Computed values

## Zr₄CoNiAs₂ (space group Pm)
r2SCAN results
average Bader charge of Zr: 1.47 e
average Bader charge of Co: -1.40 e
average Bader charge of Ni: -1.39 e
average Bader charge of As: -1.55 e

## C₁₂H₂₂Co₅O₁₄ (space group P1̄)
r²SCAN+rVV10 results
average Bader charge of Co: 1.40 e
average Bader charge of H: 0.17 e
average Bader charge of C: 0.57 e
average Bader charge of O: -1.26 e

## ZrAl8C7 (space group R-3m)
r2SCAN results
average Bader charge of Zr: 2.08 e
average Bader charge of Al: 2.37 e
average Bader charge of C: -3.00 e

## LiWF₆ (space group P1̄)
r²SCAN+U results
average Bader charge of Li: 0.93 e
average Bader charge of W: 3.22 e
average Bader charge of F: -0.69 e

## Cu4ZnSi (space group Cmcm)
r2SCAN results
average Bader charge of Cu: -0.09 e
average Bader charge of Zn: 0.27 e
average Bader charge of Si: 0.08 e

## Sc3Ir3Ge2B (space group P-62m)
r2SCAN results
average Bader charge of Sc: 1.61 e
average Bader charge of Ir: -1.00 e
average Bader charge of Ge: -0.86 e
average Bader charge of B: -0.12 e

## Zr₃Au₂Zn (space group P4/mmm)
r2SCAN results
average Bader charge of Zr: 1.42 e
average Bader charge of Au: -1.62 e
average Bader charge of Zn: -1.02 e

## Mg₄Pt₃Zn (space group I4/mmm)
r2SCAN results
average Bader charge of Mg: 1.61 e
average Bader charge of Pt: -1.97 e
average Bader charge of Zn: -0.51 e

## CoCl₂·6H₂O (space group C2/m)
r²SCAN+U+rVV10 results
average Bader charge of Co: 1.42 e
average Bader charge of O: -1.25 e
average Bader charge of H: 0.63 e
average Bader charge of Cl: -0.73 e

## Y7Zn2Te2 (space group Imm2)
r2SCAN results
average Bader charge of Y: 1.21 e
average Bader charge of Zn: -2.47 e
average Bader charge of Te: -1.76 e

## Ag₁₃Al₅ (space group Pm)
r2SCAN results
average Bader charge of Ag: -0.39 e
average Bader charge of Al: 1.01 e

## SrCaPtZn (space group Amm2)
r2SCAN results
average Bader charge of Sr: 1.29 e
average Bader charge of Ca: 1.34 e
average Bader charge of Pt: -1.89 e
average Bader charge of Zn: -0.74 e